First-principles data

HISS run on Mg3RhCu2 intermetallic (No. 123), (1 1 0) facet, 4.4 Å thick finished: calculated bandgap energy = 0.0 eV
evGW0@r2SCAN run on Rb2ZrBr6 (rubidium zirconium bromide) (No. 225) finished: calculated bandgap energy = 5.5 eV